Simulation summary

Calculations on NO adsorbed on W(110) with rev-vdW-DF2 (remark: some starts fell apart, so it may be short-lived) yield a shortest N–W bond length between adsorbate and surface of 2.03 Å, a shortest O–W bond length between adsorbate and surface of 1.97 Å and a N–O bond distance in the adsorbate of 1.45 Å.